TASK gives an O vacancy near the interface of SiO2 on polar GaN surfaces (a-SiO2/GaN(0001) Ga-face, interface 1, 2.5 Å into the a-SiO2, site bonded to 2 Si) (remark: one site in one model; shallow levels aren't counted; a lower state of another sort isn't counted; the defect moves or rebonds away from this site; a charge may be bound only by the small cell) a stable defect charge at EF − EV = 0, with EV that of GaN of 2 e and a stable defect charge state at EF = EC of GaN of 0.00 e.